DFT results

According to PBEsol (partly with r²SCAN force constants) + T-matrix and Boltzmann transport, a substitutional B impurity at the Zr site in monoclinic zirconium(IV) oxide (charge -1, B relaxed off the site, like an interstitial beside a vacancy, no free-carrier scattering, 1e20 defects/cm³, averaged over directions) (remark: the same calculation in r2SCAN missed its lab check on dopants that give free carriers; the defect's scattering is probably a little low; the host's anharmonic force constants fit less well than usual) has a LTC at room temperature with a 20 nm boundary MFP of 4.30 W m⁻¹ K⁻¹, a LTC at room temperature with a 100 nm boundary MFP of 5.95 W m⁻¹ K⁻¹ and a LTC at room temperature with a 1000 nm boundary MFP of 7.67 W m⁻¹ K⁻¹.
At the HSE06 (partly with r²SCAN force constants) + T-matrix and Boltzmann transport level, a substitutional vanadium impurity at the C site in 4H-carborundum (space group P6<sub>3</sub>mc, #186) (4H polytype, quasi-cubic (k) C site, neutral, 3 unpaired electrons, V relaxed off the site, like an interstitial beside a vacancy, 1e20 defects/cm³, averaged over directions) (remark: the same calculation in r2SCAN missed its lab check; leaves out scattering by the defect's spin or reorientation; from a small supercell, whose images affect the defect strongly) shows a κ<sub>lat</sub> at room temperature with the defects modeled as pure mass disorder of 269 W m⁻¹ K⁻¹ and a κ<sub>L</sub> (300 K, defect IFC perturbation only) of 220 W m⁻¹ K⁻¹.
According to PBEsol (partly with r²SCAN force constants) + T-matrix and Boltzmann transport, a substitutional C impurity at the Ga site in beta-gallium sesquioxide (space group C2/m, #12) (tetrahedral Ga site, charge +1, C relaxed off the site, no free-carrier scattering, 1e20 defects/cm³, averaged over directions) (remark: the same calculation in r2SCAN missed its lab check on dopants that give free carriers) has a κ<sub>lat</sub> at room temperature with the defects modeled as pure mass disorder of 16.3 W m⁻¹ K⁻¹.
According to r²SCAN + T-matrix and Boltzmann transport, Ta on Ga's site in zinc-blende GaAs (space group F-43m) (neutral, 2 unpaired electrons, 1e20 defects/cm³) (remark: this method missed its lab check; leaves out scattering by the defect's spin or reorientation) has a LTC at room temperature with a 20 nm boundary MFP of 5.85 W m⁻¹ K⁻¹, a LTC at room temperature with a 100 nm boundary MFP of 11.4 W m⁻¹ K⁻¹ and a LTC at room temperature with a 1000 nm boundary MFP of 18.8 W m⁻¹ K⁻¹.
At the r²SCAN + T-matrix and Boltzmann transport level, the Ni interstitial in gallium mononitride (charge +2, 2 unpaired electrons, no free-carrier scattering, 1e20 defects/cm³, averaged over directions) (remark: this method missed its lab check on dopants that give free carriers; the defect's scattering is probably a little low; leaves out scattering by the defect's spin or reorientation) shows a lattice thermal conductivity at room temperature with defect scattering from force-constant changes only (defect mass neglected) of 127 W m⁻¹ K⁻¹.
At the r²SCAN + T-matrix and Boltzmann transport level, Al on C's site in C (space group Fd-3m) (charge -1, no free-carrier scattering, 1e20 defects/cm³) (remark: this method missed its lab check on dopants that give free carriers) shows a LTC at room temperature with a 20 nm boundary MFP of 61.6 W m⁻¹ K⁻¹, a LTC at room temperature with a 100 nm boundary MFP of 166 W m⁻¹ K⁻¹ and a LTC at room temperature with a 1000 nm boundary MFP of 361 W m⁻¹ K⁻¹.
At the PBEsol (partly with r²SCAN force constants) + T-matrix and Boltzmann transport level, a substitutional Fe impurity at the Ga site in IGZO (space group R3m, #160) (ordered model, charge +1, 4 unpaired electrons, no free-carrier scattering, averaged over directions) (remark: the same calculation in r2SCAN missed its lab check on dopants that give free carriers; the defect's scattering is probably a little low; leaves out scattering by the defect's spin or reorientation; the change in the bonds probably reaches beyond the atoms calculated; the real, disordered material conducts heat much less well) shows a lattice thermal conductivity at room temperature for a defect concentration of 1 × 10¹⁷ cm⁻³ of 23.2 W m⁻¹ K⁻¹, a lattice thermal conductivity (LTC) with 1 × 10^18 defects/cm^3 at room temperature of 23.2 W m⁻¹ K⁻¹, a lattice thermal conductivity at room temperature for a defect concentration of 1 × 10¹⁹ cm⁻³ of 23.1 W m⁻¹ K⁻¹, a lattice contribution to the thermal conductivity at room temperature with 1 × 10²⁰ defects per cm³ of 22.4 W m⁻¹ K⁻¹ and a lattice thermal conductivity at room temperature for a defect concentration of 1 × 10²¹ cm⁻³ of 18.3 W m⁻¹ K⁻¹.
According to r²SCAN + T-matrix and Boltzmann transport, a substitutional Sb impurity at the B site in zinc blende boron monophosphide (charge +1, 1 unpaired electron, no free-carrier scattering) (remark: this method missed its lab check on dopants that give free carriers; leaves out scattering by the defect's spin or reorientation) has a lattice thermal conductivity at room temperature for a defect concentration of 1 × 10¹⁷ cm⁻³ of 467 W m⁻¹ K⁻¹, a lattice thermal conductivity (LTC) with 1 × 10^18 defects/cm^3 at room temperature of 439 W m⁻¹ K⁻¹, a lattice thermal conductivity at room temperature for a defect concentration of 1 × 10¹⁹ cm⁻³ of 328 W m⁻¹ K⁻¹ and a lattice contribution to the thermal conductivity at room temperature with 1 × 10²⁰ defects per cm³ of 131 W m⁻¹ K⁻¹.